Simulation summary

crystal  case  functional  remark  migration barrier of the pair of substitutional Cl and a vacancy on Mo sites (along [-111]) [eV]  migration barrier of the pair of substitutional Cl and a vacancy on Mo sites (along [1-12]) [eV]
Cl diffusion along the coincidence interface of Mo(110) with bcc Ta(110)  matched at 9:8 surface cells, rotated by 19.5°, Ta strained by 1.1% and 1.1%  RPBE  the same calculation in r2SCAN missed its lab check; an idealized interface; metastable, as the host can rebuild around the defect; an atom of the conductor has entered the other material  4.84  4.84